Computed values

When a neutral Cu interstitial in Ge3N4 (space group P31c) (28-atom cell) is calculated with DFT (PBEsol), the largest shift of a host atom is 0.288 Å.
When ZrGeTe4 (1 1 0) (space group Cmc21) (thickness t = 7.7 Å) is calculated with DFT (PBE), the ionization potential is 4.7 eV.
When wurtzite indium(III) nitride (10-10) (thickness t = 9.3 Å) is calculated with RPBE (remark: doubtful: it includes the strain energy of another functional's geometry), the surface energy is 1.1 J/m².
We ran PBE+D3(BJ) on a sheet of PtAsBr (space group P3m1) (3 layers) and found that its cleavage energy is 0.5 J/m².
We ran AM05 on a neutral vacancy on the nitrogen sublattice (site 2 of 6) in In3Ga2AlN6 (space group P3m1) (36-atom host supercell, chemical potentials taken from the elemental phases) (remark: doubtful: it includes the strain energy of another functional's geometry) and found that its defect formation energy is 1.4 eV.
We ran DFT-LDA on β-zirconium monosilicide (0 0 1) (space group Cmcm) (thickness t = 17.0 Å) (remark: doubtful: it includes the strain energy of another functional's geometry) and found that its surface energy is 2.1 J/m².
When cadmium zirconate (CdZrO3) (space group R3c) is calculated with MACE-MPA-0 (machine-learned potential), the energy of formation is -2.6 eV per atom.
We ran DFT (PBEsol) on AuCuSn2 (11-20) (space group P-3m1) (thickness t = 4.2 Å) and found that its density of states within about 0.2 eV of the Fermi level is 0.503 states/eV per atom.